SiC (silicon carbide) [P63mc, #186], Si vacancy at the Si core of the Frank partial of vacancy type, 4H polytype, b = 1/4[0001], line direction ⟨11-20⟩, fault plane (0001), lowest-energy core found, one defect every 12.3 Å along the line / r²SCAN (remark: a neighbour fills the vacancy at the core or in the bulk) / distance of its best site from the core's centre (charge +1) 0.8 Å
Ge [Fd-3m], Ge vacancy at the 30° Shockley partial, Burgers vector 1/6⟨112⟩, line along ⟨110⟩, glide plane (111), core structure: glide set, with its core atoms paired along the line, one defect per 16.1 Å of line / r²SCAN / distance of its best site from the core's centre (charge -1) 2.1 Å / excess Voronoi volume of its best site in the clean core (charge -1) 8.5 %
Ru (ruthenium metal) [P63/mmc, #194], vacant Ru site at the ⟨11-20⟩(0001) basal edge dislocation with b = ⟨a⟩, slip vector 1/3⟨11-20⟩, slip plane (0001), line sense along ⟨1-100⟩, linear defect density 1 per 9.3 Å / PBEsol / distance of its best site from the core's centre 0.5 Å / excess Voronoi volume of its best site in the clean core -2.8 %
W (tungsten) [Im-3m, #229], vacant W lattice site at the 1/2⟨111⟩ pure edge dislocation, b = 1/2⟨111⟩, line direction ⟨112⟩, slip plane (110), defect spacing of 7.7 Å along the line / PBEsol / distance of its best site from the core's centre 0.9 Å / excess Voronoi volume of its best site in the clean core -2.8 %